Task: estimate the ωB97X-D3(BJ) result for the gas-phase reaction Ru(C2H5)Cp(CO)2 + Si(OH)2(OSiH3)2 → Ru(OSi(OH)(OSiH3)2)Cp(CO)2 + C2H6 (second reactant: a molecular model of a geminal silanol; surface modeled: silica).
Answer: S(products) − S(reactants) at 298 K and 1 bar -47.9 J/(mol K) and ΔZPE_rxn -0.2 kJ mol⁻¹

Q: What does DD-RSH-CAM give for Cr_Ce in ceria (CeO2) (space group #225) (remark: a charge may not be stable; less sure for a partly filled d or f shell; r2SCAN misplaces the host's 4f levels; this method missed its lab check)?
A: The trap level E_t − E_v (0/2+) is 1.55 eV and the trap depth E_c − E_t (0/2+) is 3.58 eV.

Task: estimate the DFT-PBEsol result for single-layer α-In2Se3-structured Ga2Se2Te with atomic planes Se/Ga/Te/Ga/Se from the bottom up (relaxed from a polar starting structure with the fourfold-coordinated metal at the bottom and the sixfold-coordinated one on top) (remark: not checked against measurements; rough, as the gap is nearly or fully closed; the polar form is unstable; another form is lower than the polar one).
Answer: VBM energy with the top-side vacuum level set to zero -5.035 eV and energy of the conduction band bottom with the top-side vacuum level set to zero -5.072 eV

Task: estimate the rev-vdW-DF2 result for CH(ads) on Ir(100) (in-plane cell area 1.19 nm²) (remark: the surface itself rearranges; a forced packing, past saturation).
Answer: E_f per adsorbate at 14.3 nm⁻² (average, referenced to CH4(g) and H2(g)) 1.31 eV

Task: estimate the HISS result for a Ga dangling bond (backed by two As and one O) near the interface of Al2O3 on cation-terminated In0.5Ga0.5As(001) (0.5 Å into the In0.5Ga0.5As from interface 2, the lower cation-terminated (001) face of In0.5Ga0.5As against Al2O3, total charge 0, reaction: among the atoms of Ga-H + H′2, a step that breaks In-H and H-H and forms Ga-H, In-O and H-H) (remark: one path at one site in one model; a more direct path may be much lower; not checked against measurements).
Answer: activation energy of the reverse reaction 0.88 eV

Task: estimate the DFT-PBEsol result for a single tungsten adatom at a close-packed step of Al(100) (remark: the same calculation in r2SCAN+rVV10 missed its lab check on metal adatoms; the adatom is metastable, as it's lower once it enters or rearranges the surface).
Answer: E_ads(step foot) relative to the gas-phase atom (negative = exothermic) -6.207 eV

Task: estimate the r2SCAN on r2SCAN+rVV10 geometries result for γ-InSe (R3m) doped with Cd on 6.25% of the In sites (1.1×10²¹ cm⁻³) (bulk layered material, dopants in the neutral charge state, periodically repeated, on the site beside 3 Se and 1 In below the midplane of its layer (along z), pristine-host r2SCAN+rVV10 cell, 3m point symmetry, without SOC) (remark: the same calculation in HSE06 missed its lab check; another form is close in energy, and other methods may prefer it).
Answer: computed E_g(doped) − E_g(undoped), taken between host-like band edges -0.063 eV

Task: estimate the PBEsol ΔSCF on HSE06 geometries result for an O atom (bonded to 2 Al at 1.78 to 1.79 Å and 1 Hf at 2.04 Å; 3.3 Å from the defect's centre; 1.0 Å into the amorphous Al2O3 from the interface) at interstitial H (charge +1; 0.6 Å into the amorphous HfO2 from the interface) in a stack of all-amorphous HfO2-on-Al2O3 stack (remark: atoms' shifts narrowly missed their lab check; one small model of the interface; includes a wider rearrangement of the stack).
Answer: O 1s core-level shift (CLS) referenced to the same atom in the defect-free cell 0.12 eV, contribution of initial-state effects to the oxygen 1s XPS shift compared with the same atom without the defect 0.14 eV and O 1s chemical shift due to final-state effects, relative to the same atom in the defect-free system -0.02 eV

Q: What does DFT-PBEsol give for a 2-atom Ti cluster on the bare, p(2×2)-reconstructed Ge(100) surface with buckled dimers (minimum-energy geometry found, adsorbate–surface reaction allowed) (remark: the same calculation in r2SCAN+rVV10 missed its lab check; an atom lies within the surface; includes the cost of raising sunken adatoms to the surface; it reacts with the surface, and a lower structure may well be missing)?
A: The E_b/n relative to isolated adatoms (positive = attractive) is -0.40 eV.

Q: What does r2SCAN+rVV10//rev-vdW-DF2 give for CH3 adsorbed on Ru(0001) precovered with 1.3 dmpd per nm² (1.59 nm² cell, dmpd: 2,4-dimethylpentadienyl) (remark: the same calculation in rev-vdW-DF2 missed its lab check on clean surfaces; the clean surface's cell may differ in width)?
A: The change in E_ads with respect to the pristine surface (positive = less strongly bound) is 0.19 eV.

Q: What does DFT-HSE06 give for the S_N–S_N center in wurtzite AlN (space group #186) (charge -1, spin 1/2, about Cs symmetry, nucleus: N with 4 Al at 1.85 to 1.91 Å, 3.25 Å from the atom with the most spin)?
A: The N_p↑ − N_p↓ in the atom's PAW sphere is 0.027 electrons.

Task: estimate the HSE06 ΔSCF on r2SCAN+rVV10 geometries result for a surface As atom (bonded to 3 Ga, and to Al of the adsorbate; 0.2 Å below the adsorbate-free surface's top heavy atom) beside intact adsorbed AlMe2(OiPr) on pristine GaAs (110) facet (surface coverage 0.74 nm⁻²) (remark: its lab check passed, but had no case like this).
Answer: arsenic 3d5/2 core-electron binding energy shift (ΔCEBE) from the same level in the substrate 0.13 eV